MoTaC$_{2}$ (R3m, No. 160) | SevenNet-0 (machine-learned potential) | isotropic shear modulus μ (Hill approximation) 90.49 GPa | isotropic Young's modulus in the Voigt–Reuss–Hill (VRH) scheme 248.1 GPa | C$_{11}$ 447.3 GPa | C$_{12}$ 231.0 GPa | C$_{13}$ 264.5 GPa | C$_{33}$ 471.3 GPa
ordered Hg$_{0.25}$Zn$_{0.75}$O (P$\bar{4}$m2, No. 115) | vdW-DF2 | C$_{44}$ 33.95 GPa | isotropic Poisson ratio (VRH) 0.375 | polycrystalline longitudinal sound velocity 4.621 km/s | transverse sound velocity v$_{t}$ of the polycrystalline aggregate 2.068 km/s | Debye temperature derived from elastic moduli 284.8 K
ScAg$_{2}$F$_{5}$ (Immm, No. 71) | r²SCAN+D3(BJ)-ATM | static k value 9
GaCuLaCa (F$\bar{4}$3m, No. 216) | DFT (r2SCAN) | electron-phonon coupling parameter 0.691 | conduction-electron mean free path at 300 K 3.583 nm
Pt$_{5}$PdLa$_{4}$Ca$_{2}$ (I4/mmm, No. 139) | hybrid DFT (HSE06) | N(E) within ~0.4 eV of E$_{F}$ 0.438 states/eV per atom | energy of mixing ΔE$_{mix}$ (reference states: CaLa$_{2}$Pd$_{3}$ and CaLa$_{2}$Pt$_{3}$, both in space group P4/mmm) -3.481 meV/atom
ordered Mg$_{0.5}$Zn$_{0.5}$S (I$\bar{4}$2d, No. 122), at 3 GPa | DFT-PBEsol | static k value 7
MgCd2HgSe4 (I-42m) | DFT-PBEsol | C$_{13}$ 44.88 GPa | C$_{33}$ 62.55 GPa | C$_{44}$ 21.86 GPa | isotropic Poisson ratio (VRH) 0.365 | polycrystalline longitudinal sound velocity 3.504 km/s | transverse sound velocity v$_{t}$ of the polycrystalline aggregate 1.614 km/s
Nb$_{2}$TiBaO$_{8}$ (P$\bar{3}$m1, No. 164), -3% uniaxial strain along [11-20] | rev-vdW-DF2 | elastic strain energy 3.787 meV/atom | stress along the uniaxial loading direction (positive for tension) -2.335 GPa